Calculated properties

crystal; case; method; remark; 0 K thermochemical limit for the reaction [eV]
gas-phase dissociative ionization e⁻ + La(OMe)3 → La(OMe)2⁺ + OCH3 + 2 e⁻; -; CCSD(T)//ωB97X-D3(BJ); not checked against measurements; 9.44
gas-phase ion-pair dissociation e⁻ + BH2(NiPr2) → BH(NiPr2)⁺ + H⁻ + e⁻; -; B2GP-PLYP-D3(BJ)//ωB97X-D3(BJ); not checked against measurements; 9.68
gas-phase ion-pair formation e⁻ + CrCp(CO)(NO) → Cr(CO)(NO)⁺ + Cp⁻ + e⁻; -; ωB97M-V//ωB97X-D3(BJ); "not checked against measurements; spin-contaminated"; 8.80
gas-phase dissociative ionization e⁻ + SiCl(NMe2) → SiCl + NMe2⁺ (rearranged) + 2 e⁻; -; B2GP-PLYP-D3(BJ)//ωB97X-D3(BJ); not checked against measurements; 9.78
the gas-phase dissociative electron attachment e⁻ + AsMe2(OiPr) → AsMe(OiPr)⁻ + CH3; -; r2SCAN-D4//ωB97X-D3(BJ); not checked against measurements; 1.78
gas-phase dissociative ionization e⁻ + AsMe2(NHtBu) → AsMe2 + NHtBu⁺ (rearranged) + 2 e⁻; -; CCSD(T)//ωB97X-D3(BJ); not checked against measurements; 7.81
gas-phase dissociative electron attachment e⁻ + VH(OEt)3 → VH(OEt)2 + OEt⁻; -; B2GP-PLYP-D3(BJ)//ωB97X-D3(BJ); not checked against measurements; 1.92
gas-phase dissociative electron attachment e⁻ + MgCp(OSiMe3) → MgCp + OSiMe3⁻; -; r2SCAN-D4//ωB97X-D3(BJ); not checked against measurements; 1.99
gas-phase dissociative ionization e⁻ + Hf(NMe2)3(NSi2H6) → Hf(NMe2)2(NSi2H6)⁺ (rearranged) + NMe2 + 2 e⁻; -; PBE0-D3(BJ)//ωB97X-D3(BJ); not checked against measurements; 8.98
gas-phase dissociative ionization e⁻ + Ti(NHtBu)(OMe)3 → Ti(NHtBu)(OMe)2 + OCH3⁺ (rearranged) + 2 e⁻; -; PBE0-D3(BJ)//ωB97X-D3(BJ); not checked against measurements; 11.27
gas-phase dissociative ionization e⁻ + Sn(OMe)4 → Sn(OMe)3⁺ + OCH3 + 2 e⁻; -; CCSD(T)//ωB97X-D3(BJ); not checked against measurements; 10.79
gas-phase dissociative electron attachment e⁻ + Ga(OH)(Me-amd)2 → Ga(Me-amd)2⁻ (rearranged) + OH; Me-amd: N,N'-dimethylacetamidinato; PBE0-D3(BJ)//ωB97X-D3(BJ); not checked against measurements; 3.27
gas-phase dissociative ionization e⁻ + Hf(GeH3)(NMe2)3 → Hf(NMe2)3⁺ + GeH3 + 2 e⁻; -; PBE0-D3(BJ)//ωB97X-D3(BJ); not checked against measurements; 8.35
gas-phase dissociative ionization e⁻ + La(NMe2)2(OH) → La(NMe2)(OH)⁺ + NMe2 + 2 e⁻; -; ωB97M-V//ωB97X-D3(BJ); not checked against measurements; 8.03
the gas-phase dissociative ionization e⁻ + MnEt(CO)4 → MnEt(CO)3 + CO⁺ + 2 e⁻; -; PBE0-D3(BJ)//ωB97X-D3(BJ); not checked against measurements; 15.50
gas-phase dissociative electron attachment e⁻ + BMe2(CH2SiMe3) → BMe(CH2SiMe3) + CH3⁻; -; r2SCAN-D4//ωB97X-D3(BJ); not checked against measurements; 4.17